compound & space group & functional & remark & E$_{form}$ [eV per atom] \\
\hline
LaRhNiP$_{2}$ & P4/nmm & HSE06 & doubtful: it includes the strain energy of another functional's geometry & -1.22 \\
Cr$_{2}$Mn & P-3m1 & r2SCAN+rVV10 & doubtful: a missing or small moment may come from starting with too little spin, or none & 0.31 \\
ordered BeSe$_{0.5}$Te$_{0.5}$ & I-42d & r2SCAN-L & doubtful: it includes the strain energy of another functional's geometry & -0.64 \\
Mg$_{3}$Sc$_{4}$Cu & P4/mmm & r2SCAN+D3(BJ) & doubtful: it includes the strain energy of another functional's geometry & -0.09 \\